{"formula": "a single Pd adatom at a close-packed step of Pd(100)", "xc": "PBEsol", "distance to the closest Pd atom at the foot of the step [Å]": 2.59, "Bader partial charge at the base of the step [e]": 0.00, "absolute value of the Hirshfeld magnetic moment at the step's foot [Bohr magnetons]": 0.00}